DFT results

Formula	Symmetry	Theory	Remark	Result
indium iridium selenide (InIrSe$_3$)	R$\bar{3}$	r2SCAN + SOC	The undoped crystal's own electrons and holes change the coefficient by 10 μV/K or more up to 10¹⁸ per cm³ at 300 K, up to 10²⁰ at 600 K and up to 10²⁰ at 900 K, and the second set's often at heavier doping and lower temperature too. Those values, of which some even have their sign reversed, hang on the gap, and on giving electrons and holes the same relaxation time. r2SCAN usually makes a gap too narrow. HSE06 gives these bands a gap of 0.73 eV	intrinsic carrier density at 300 K 5.9e+16 per cm³; intrinsic carrier density at 600 K 3.3e+18 per cm³; intrinsic carrier density at 900 K 1.9e+19 per cm³
yttrium magnesium selenide (Y$_4$MgSe$_7$)	Cm	HSE06 + SOC	-	intrinsic carrier density at 600 K 1.4e+14 per cm³; intrinsic carrier density at 900 K 1.9e+16 per cm³
silver tantalum sulfide (AgTaS$_3$)	Cmcm	r2SCAN + SOC	The undoped crystal's own electrons and holes change the coefficient by 10 μV/K or more up to 10¹⁹ per cm³ at 300 K, up to 10²⁰ at 600 K and up to 10²⁰ at 900 K, and the second set's often at heavier doping and lower temperature too. Those values hang on the gap, and on giving electrons and holes the same relaxation time. r2SCAN usually makes a gap too narrow. HSE06 gives these bands a gap of 0.41 eV	intrinsic carrier density at 300 K 6.3e+18 per cm³; intrinsic carrier density at 600 K 2.2e+19 per cm³; intrinsic carrier density at 900 K 4.5e+19 per cm³
InP5	Pmc21	HSE06 + SOC	-	intrinsic carrier density at 600 K 1.3e+16 per cm³; intrinsic carrier density at 900 K 5.2e+17 per cm³